* Al2 Y5 (Ibam): r2SCAN minimum yttrium–aluminum bond distance d_min 3.11 Å
* Ce3 Li3 Np1 S8 (R-3m): r2SCAN minimum neptunium–sulfur bond distance d_min 2.70 Å, minimum lithium–sulfur bond distance d_min 2.79 Å, minimum cerium–sulfur bond distance d_min 2.84 Å
* AlTeBr (C2/m): r²SCAN+rVV10 minimum aluminum–bromine bond distance d_min 2.27 Å, minimum aluminum–tellurium bond distance d_min 2.65 Å
* Ag2Ga3Sn (Cmcm): r2SCAN minimum Ga–Ga interatomic distance 2.70 Å, minimum silver–gallium bond distance d_min 2.75 Å, minimum gallium–tin bond distance d_min 2.78 Å
* Mg16Al12Sb (Cm): r2SCAN minimum Al–Al interatomic distance 2.65 Å, minimum magnesium–aluminum bond distance d_min 2.84 Å, minimum aluminum–antimony bond distance d_min 2.87 Å, minimum Mg–Mg interatomic distance 3.03 Å
* Ba2 Br8 Pu1 Rb1 (Pmmm): r²SCAN+rVV10 minimum plutonium–bromine bond distance d_min 2.96 Å, minimum barium–bromine bond distance d_min 3.18 Å, minimum rubidium–bromine bond distance d_min 3.33 Å
* Ca4 Cu1 In3 (P4/mmm): r2SCAN minimum calcium–copper bond distance d_min 3.13 Å, minimum calcium–indium bond distance d_min 3.31 Å
* Ti10Si3As3 (P-62m): r2SCAN minimum Ti–Ti interatomic distance 2.53 Å, minimum titanium–silicon bond distance d_min 2.54 Å, minimum titanium–arsenic bond distance d_min 2.56 Å
* CePd2Si (Pnma): r2SCAN minimum palladium–silicon bond distance d_min 2.52 Å, minimum cerium–palladium bond distance d_min 2.99 Å
* At1 Cl4 Li5 (P3m1): r2SCAN minimum lithium–chlorine bond distance d_min 2.35 Å, minimum lithium–astatine bond distance d_min 2.72 Å
* C6H4Cl2O2 (P21/c): r²SCAN+rVV10 minimum hydrogen–oxygen bond distance d_min 0.97 Å, minimum carbon–hydrogen bond distance d_min 1.08 Å, minimum carbon–oxygen bond distance d_min 1.35 Å, minimum C–C interatomic distance 1.39 Å, minimum carbon–chlorine bond distance d_min 1.73 Å
* Fe1 In1 Nb6 (Pm-3): r2SCAN minimum Nb–Nb interatomic distance 2.49 Å, minimum niobium–iron bond distance d_min 2.89 Å, minimum niobium–indium bond distance d_min 2.94 Å